First-principles data

transition-state theory on r2SCAN+rVV10 run on monoclinic HfO2(001) hydroxylated to 7.6 bridging OH/nm², reaction O-AlMe(OiPr)* + H2O → O-Al(OH)(OiPr)* + CH4 (co-reactant's ligand exchange; following O-H* + AlMe2(OiPr) → O-AlMe(OiPr)* + CH4; the grafted Al is bonded to two O and one OH of the surface), A_cell = 1.06 nm² (remark: this method missed its lab check on barriers; the barrier may be largely the molecule's release from another site) finished: log10(r/s⁻¹) per free site from the gas at 1 Torr and 300 °C = 2.9, log10(r/s⁻¹) per free site from the gas at 1 Torr and 400 °C = 2.9, log_10 k(100 °C) for barrier crossing by the adsorbed reactant (k in s⁻¹) = -0.4, log_10 k(200 °C) for barrier crossing by the adsorbed reactant (k in s⁻¹) = 2.6, log_10 k(300 °C) for barrier crossing by the adsorbed reactant (k in s⁻¹) = 4.5, log_10 k(400 °C) for barrier crossing by the adsorbed reactant (k in s⁻¹) = 5.8